Sr2CaMgCu4Sb4 [C2/m] / PET-OMat-S (machine-learned potential) / formation energy per atom -0.54 eV atom⁻¹